Computed values

According to collision theory for hard spheres 5 Å across, the insertion MoOF4(g) + SiH2(g) → MoO(SiH2F)F3(g) (remark: not checked against measurements; no saddle was found, and the real rate may be far lower; may be far slower at low pressure) has a log10 k∞ at 100 °C (upper limit, k∞ in cm³ molecule⁻¹ s⁻¹) of -9.4, a log10 k∞ at 200 °C (upper limit, k∞ in cm³ molecule⁻¹ s⁻¹) of -9.3, a log10 k∞ at 300 °C (upper limit, k∞ in cm³ molecule⁻¹ s⁻¹) of -9.3 and a log10 k∞ at 400 °C (upper limit, k∞ in cm³ molecule⁻¹ s⁻¹) of -9.2.

According to collision-limit rate theory on ωB97M-V//ωB97X-D3(BJ), gas-phase ligand exchange between TiF4 and Al(CH3)2Cl to form TiClF3 and Al(CH3)2F (remark: not checked against measurements; no saddle was found, and the real rate may be far lower) has a log10 k∞ at 100 °C (upper limit, k∞ in cm³ molecule⁻¹ s⁻¹) of -9.9, a log10 k∞ at 200 °C (upper limit, k∞ in cm³ molecule⁻¹ s⁻¹) of -9.8, a log10 k∞ at 300 °C (upper limit, k∞ in cm³ molecule⁻¹ s⁻¹) of -9.7 and a log10 k∞ at 400 °C (upper limit, k∞ in cm³ molecule⁻¹ s⁻¹) of -9.6.

According to collision theory for hard spheres 5 Å across, the abstraction TaBr5(g) + SiH3(g) → TaBr4(g) + SiH3Br(g) (remark: not checked against measurements; no saddle was found, and the real rate may be far lower) has a log10 k∞ at 100 °C (upper limit, k∞ in cm³ molecule⁻¹ s⁻¹) of -9.4, a log10 k∞ at 200 °C (upper limit, k∞ in cm³ molecule⁻¹ s⁻¹) of -9.3, a log10 k∞ at 300 °C (upper limit, k∞ in cm³ molecule⁻¹ s⁻¹) of -9.3 and a log10 k∞ at 400 °C (upper limit, k∞ in cm³ molecule⁻¹ s⁻¹) of -9.3.

At the collision theory for hard spheres 5 Å across level, the gas-phase oxidative addition RhCp(CO) + HI → RhHCpI(CO) (remark: not checked against measurements; no saddle was found, and the real rate may be far lower; may be far slower at low pressure) shows a log10 k∞ at 100 °C (upper limit, k∞ in cm³ molecule⁻¹ s⁻¹) of -9.6, a log10 k∞ at 200 °C (upper limit, k∞ in cm³ molecule⁻¹ s⁻¹) of -9.5, a log10 k∞ at 300 °C (upper limit, k∞ in cm³ molecule⁻¹ s⁻¹) of -9.5 and a log10 k∞ at 400 °C (upper limit, k∞ in cm³ molecule⁻¹ s⁻¹) of -9.5.